DFT results

We ran r2SCANh on tetragonal LiLuS₂ in I4₁/amd, no. 141 and found that its theoretical least direct gap is 2.98 eV, its density is 5.26 g/cm³ and its energy above competing phases is 11 meV/atom.